The (110) surface of AuAl (space group P4/nmm) (10.0 Å film) was studied in vdW-DF-cx, where its vacuum work function equals 4.46 eV. A (10-10)-oriented film of GdPdSb (thickness t ≈ 8 Å) was studied in LDA+U, where its vacuum work function equals 4.74 eV.